DFT results

Sc(BF4)3 [P6_3/m] was studied in r2SCAN, where its hole effective mass along [001] equals 44 m₀.
Within r2SCAN, KHgAsO4 [I-4] is found to have an electric field gradient (EFG) Vzz at potassium nuclei of 2.69 ×10²¹ V/m², a K-site field-gradient asymmetry parameter of 0.00, an absolute value of the nuclear quadrupole coupling constant of potassium of 3.92 MHz, a frequency of the uppermost K NQR line of 1.96 MHz, an electric field gradient (EFG) Vzz at arsenic nuclei of 1.60 ×10²¹ V/m² and an As-site field-gradient asymmetry parameter of 0.00.